Calculations on hexagonal Mg₂Sc₂O₅ [P6₃/mmc] with DFT-HSE06 yield a calculated smallest direct gap of 5.166 eV and a hole mass (harmonic mean over directions) of 1.543 m_e.
With DFT-HSE06, we obtain for triclinic C₈H₆CrSe₄ [P-1] a calculated smallest direct gap of 2.450 eV and a hole mass (harmonic mean over directions) of 1.796 m_e.
Calculations on AsOF [P21] (-0.5% biaxial strain in the (010) plane) with HSE06+D3(BJ) yield a calculated smallest direct gap of 5.634 eV.
With M08-SO, we obtain for monoclinic C₁₈H₁₅NO₂ [P2₁] (under 1.5 GPa) a calculated smallest direct gap of 7.188 eV.